Calculated properties

compound	symmetry	case	functional	remark	result
tetragonal HgBa₂Ca₂Cu₃O₈	P4/mmm	-0.75% (100) biaxial strain	GGA-PBE	-	D(E) averaged from about 0.4 eV below to about 0.4 eV above EF 0.147 states/eV per atom
orthorhombic MnZnTiO₄	Imma	-	PW91	-	D(E) averaged from about 0.4 eV below to about 0.4 eV above EF 0.349 states/eV per atom; spin polarization near EF 40.58 %; maximum local spin moment 4.185 Bohr magnetons
trigonal GaB₅P₃As₃	P3m1	+1.5% [0001] uniaxial strain, lateral dimensions fixed	WC	-	D(E) averaged from about 0.4 eV below to about 0.4 eV above EF 0.185 states/eV per atom
m-Ni₄B₃	-	biaxially strained by +3% in the (100) plane, cell otherwise fixed	GGA-PBEsol	-	D(E) averaged from about 0.4 eV below to about 0.4 eV above EF 0.464 states/eV per atom
trigonal TaWAl₁₀	P312	-1.2% strain applied along the [112̄0] axis	GGA-PBE	doubtful	D(E) averaged from about 0.4 eV below to about 0.4 eV above EF 0.294 states/eV per atom
monoclinic Ge₃Si₂C	Cm	shear strain of +3% between the [001] and [010] directions	AM05	doubtful: the cells may differ in a second way, such as a distortion that only some of them made, so their differences needn't come from the stated change	D(E) averaged from about 0.4 eV below to about 0.4 eV above EF 0.097 states/eV per atom
RuCoNiGe6	C2	-	GGA-PBEsol	-	D(E) averaged from about 0.4 eV below to about 0.4 eV above EF 0.450 states/eV per atom
TiCoSi	Pnma	+3% uniaxial strain along [010], other dimensions held	GGA-PBE	-	D(E) averaged from about 0.4 eV below to about 0.4 eV above EF 0.824 states/eV per atom; strain energy per atom 9.053 meV per atom; axial stress under uniaxial loading (tensile positive) 8.025 GPa
monoclinic SnGeSi₅C₅	Cm	-	r2SCAN+rVV10	-	D(E) averaged from about 0.4 eV below to about 0.4 eV above EF 0.138 states/eV per atom
cubic ZnMn₂Se₄	Fd3̄m	-	GGA-PBE	-	D(E) averaged from about 0.4 eV below to about 0.4 eV above EF 0.450 states/eV per atom; spin polarization near EF 57.97 %; maximum local spin moment 3.682 Bohr magnetons
rhombohedral CoNi₄Si₁₀	R3̄m	-1% strain applied along the [0001] axis	GGA-PBEsol	-	D(E) averaged from about 0.4 eV below to about 0.4 eV above EF 0.227 states/eV per atom; strain energy per atom 1.065 meV per atom; axial stress under uniaxial loading (tensile positive) -2.676 GPa
orthorhombic Zn₃Al₂Ge₃N₈	Cmm2	under 2.5 GPa pressure	PBE+D3	doubtful	D(E) averaged from about 0.4 eV below to about 0.4 eV above EF 0.023 states/eV per atom
monoclinic TaMo₅N₆	C2/m	+1% (001) biaxial strain	GGA-PBE	-	D(E) averaged from about 0.4 eV below to about 0.4 eV above EF 0.413 states/eV per atom
orthorhombic HfWO₄	Pmn2₁	biaxially strained by +2.4% in the (001) plane, cell otherwise fixed	GGA-PBE	-	D(E) averaged from about 0.4 eV below to about 0.4 eV above EF 0.408 states/eV per atom; average in-plane stress (σxx + σyy)/2 (tensile > 0) 10.81 GPa
hexagonal NbRuN₂	P6̄	-	r²SCAN	-	D(E) averaged from about 0.4 eV below to about 0.4 eV above EF 0.580 states/eV per atom
TaWMo2Se8	P-6m2	-	r²SCAN	-	D(E) averaged from about 0.4 eV below to about 0.4 eV above EF 0.189 states/eV per atom